Computed values

PBEsol+D3(BJ) predicts that ordered Mg0.5Hg0.5PbP2 (I-4, No. 82) has a cell volume per atom of 25.8 Å3/atom.

r2SCAN+SOC predicts that BeCuGaSe3 (Cm) has a computed band gap of 1.04 eV.